Simulation summary

Q: What does DD-r2SCANH with spin-orbit coupling give for lithium iodide (LiI) in P6_3/mmc, no. 194?
A: The lowest direct band-to-band transition energy minus band gap in DD-r2SCANH is 0.04 eV.

Task: estimate the DD-r2SCANH with spin-orbit coupling result for Ruddlesden-Popper Ba2SnO4 in I4/mmm.
Answer: lowest direct band-to-band transition energy minus band gap in DD-r2SCANH 0.33 eV

Task: estimate the DD-r2SCANH with spin-orbit coupling result for CuZn2GaTe4 in I-42m, no. 121.
Answer: lowest direct band-to-band transition energy minus band gap in DD-r2SCANH 0.03 eV

Task: estimate the DD-r2SCANH with spin-orbit coupling result for roquesite (copper indium disulfide).
Answer: lowest direct band-to-band transition energy minus band gap in DD-r2SCANH 0.00 eV